Computed values

When TiCu₄Al (Cmmm) is calculated with GGA-PBEsol, the ΔE_f is -0.22 eV/atom.

Measurements on Cd0.75Hg0.25Te (alloy, F-43m) find an optical gap of 1.15 eV (film, electrodeposited as x = 0.72, annealed at 300 C with Hg loss, optical absorption). We ran GGA-PBEsol on a neutral Te monovacancy (next to 3 Cd and 1 Hg) in ordered Cd₀.₇₅Hg₀.₂₅Te (Pmm2) (32-atom cell) and found that its calculated maximum gap around the Fermi energy is 0.739 eV and its calculated energy gap between occupied and unoccupied states is 0.739 eV.

We ran HSE06 hybrid DFT on Ca₄GeTe₅ (I4/mmm) and found that its RI at 193 nm is 1.876 and its imaginary refractive index (193 nm) is 2.043.

When Cu₂HgSiSe₂Te₂ (C2) is calculated with r2SCAN meta-GGA, the calculated maximum gap around the Fermi energy is 0.207 eV and the calculated energy gap between occupied and unoccupied states is 0.207 eV.

We ran HSEsol on Y2Sc3In3N8 (P-4m2) and found that its calculated maximum gap around the Fermi energy is 1.312 eV and its calculated energy gap between occupied and unoccupied states is 1.312 eV.

We ran HSE06 hybrid DFT on a nanosheet of VCdI₄ and found that its calculated maximum gap around the Fermi energy is 2.436 eV, its calculated energy gap between occupied and unoccupied states is 2.436 eV and its highest spin moment of any atom is 2.680 Bohr magnetons.

We ran GGA-PBEsol on a (001)-oriented surface of YbPtGe (Pnma) (7.4 Å film) and found that its surface formation energy is 1.52 J/m².

When a (101̄0)-oriented surface of CuPd₆AuSn₄ (P3̄m1) (7.8 Å film) is calculated with HSE06 hybrid DFT (remark: doubtful), the near-Fermi-level density of states (DOS, window half-width ≈ 0.2 eV) is 0.344 states/eV per atom.

When ordered Sn₀.₅Ge₀.₅Te (C2) is calculated with vdW-DF2, the calculated maximum gap around the Fermi energy is 0.306 eV and the calculated energy gap between occupied and unoccupied states is 0.306 eV.

We ran GGA-PBEsol on RuCuAl₂ (Fm3̄m) and found that its softest optical mode frequency at q = 0 (negative if unstable) is 155.6 1/cm.

When a (101̄0)-oriented surface of FeIrGa (P6̄2m) (4.1 Å film) is calculated with GGA-PBEsol, the average nearest-neighbor distance ⟨d_NN⟩ is 2.512 Å, the film thickness t from the outermost nuclear positions is 2.770 Å and the shortest nearest-neighbor distance is 2.499 Å.

When Sr replacing K in KTe₃O₆F (R3̄) (1 in 4) is calculated with SOGGA, the ΔE_sub is -0.73 eV.

When HfVGa (I4/mmm) is calculated with HSE06 hybrid DFT, the near-Fermi-level density of states (DOS, window half-width ≈ 0.4 eV) is 0.639 states/eV per atom.

When Na replacing Sr in tetragonal strontium titanate (1 in 8) is calculated with GGA-PBEsol, the unit cell dimension a is 5.494 Å, the c is 7.777 Å, the average of the 12 shortest interatomic distances from the doping site is 2.782 Å and the relative change in volume per atom is -0.145 %.

When Co replacing Rh in Ir₂Rh (Immm) (1 in 9) is calculated with PBEsol+DMFT, the largest persistent d-electron local moment in the paramagnet is 0.440 Bohr magnetons and the max. d-shell μ_inst is 1.546 Bohr magnetons.

We ran HSE06 hybrid DFT on a thin (110)-oriented layer of PtAg (about 8 Å thick ({100} on the underlying cubic axes), with Cd for the outermost Ag) (remark: doubtful) and found that its workfunction is 4.60 eV.

We ran DFT-LDA on a neutral Cu interstitial in TlGeSbBr₆ (P312) (27-atom cell, from the pure elements) (remark: doubtful) and found that its E_f is 2.01 eV.

When P replacing N (site 3 of 6) in ordered Sc₀.₅In₀.₃₇₅Al₀.₁₂₅N (Pmm2) (1 in 16) is calculated with M05-2X, the calculated maximum gap around the Fermi energy is 3.808 eV and the calculated energy gap between occupied and unoccupied states is 3.808 eV.

When SrRhO₆At (P312) is calculated with r2SCAN meta-GGA, the unit cell dimension a is 5.354 Å and the c is 5.380 Å.

We ran r2SCAN meta-GGA on P substituting for O (next to 1 Ge and 2 Zr) in Zr2TiGeO8 (Cmmm) (1 in 32) (remark: doubtful) and found that its calculated maximum gap around the Fermi energy is 0.919 eV.

When Rh₂ZnSn₄ (R3̄m) is calculated with optPBE-vdW, the near-Fermi-level density of states (DOS, window half-width ≈ 0.4 eV) is 0.455 states/eV per atom.

We ran PET-OMat-S (machine-learned potential) on In replacing Al in AlBP₂ (Pmn2₁) (1 in 8) and found that its ΔE_sub is 1.32 eV.

When a neutral Ti monovacancy in TiSi₂NbC₄ (P3m1) (32-atom cell, from the pure elements) is calculated with HSE06 hybrid DFT (remark: doubtful: it includes the strain energy of another functional's geometry), the E_f is 7.12 eV.

We ran HSE12s on a (110)-oriented surface of MnPt₃Cu (Cmcm) (7.6 Å film) (remark: not the ground state) and found that its calculated energy band gap is 0.00 eV.